When Nb5Ni in P4/mmm is calculated with PET-OMat-S (machine-learned potential), the formation energy is -0.02 eV per atom.
When Mg4SeTe3 in R3m is calculated with AM05 (remark: doubtful: it includes the strain energy of another functional's geometry), the formation energy is -0.89 eV per atom.
We ran r²SCAN on Ti2Pt in I4/mmm and found that its formation energy is -0.77 eV per atom.
When Mo2AsP in Pmn21 is calculated with AM05, the formation energy is -0.48 eV per atom.
We ran LDA on trigonal BaAg2SeTe in P3m1, #156 (remark: doubtful: it includes the strain energy of another functional's geometry) and found that its formation energy is -0.74 eV per atom.
We ran PBEsol on triclinic MnTiF6 in P-1, #2 and found that its formation energy is -3.02 eV per atom.
When Y3ZnCu2 in P4/mmm is calculated with HSE06, the formation energy is -0.30 eV per atom.
We ran r2SCAN+SOC on tetragonal Pd4Zn2AgSn in P4/mmm, #123 and found that its formation energy is -0.41 eV per atom.
When monoclinic CsBeAs in C2/m, #12 is calculated with HSE06 (remark: doubtful: it includes the strain energy of another functional's geometry), the formation energy is -0.51 eV per atom.
We ran PBEsol on trigonal InAlPAs in P3m1, #156 and found that its formation energy is -0.33 eV per atom.
Measurements on AlN (P63mc) find a formation enthalpy of -318 kJ/mol, or -1.65 eV/atom (hexagonal, 298.15 K). We ran LDA on wurtzite AlN in P63mc and found that its formation energy is -1.92 eV per atom.
We ran MS0 on orthorhombic BaLa2Zn2 in Cmmm, #65 and found that its formation energy is -0.15 eV per atom.